trigonal ZrCdSeO6 (space group P312), with the lattice vectors of CdTiSeO6 / HSE06 (remark: without LO-TO splitting) / highest zone-center phonon: 772 cm-1